DFT results

1. V2AlC MAX phase in P63/mmc, (11-20) surface, 7.2 Å film: SCAN (remark: doubtful: it includes the strain energy of another functional's geometry) surface energy 3.0 J/m²
2. hexagonal GST147 in P-3m1, #164, substitutional Ti impurity at the Sb site (site 2 of 2), 1/12 substitution: rev-vdW-DF2 net spin moment of the cell 0.966 μB, largest spin moment on one atom 0.781 μB
3. CdI2-type nickel(IV) oxide, two-dimensional (2D) nanosheet, 3 ML: vdW-DF cleavage energy 0.4 J/m²
4. RuCoAl2(100) surface in P2_1, #4, 9.3 Å slab: PBE density of states within about 0.2 eV of the Fermi level 1.229 states/eV per atom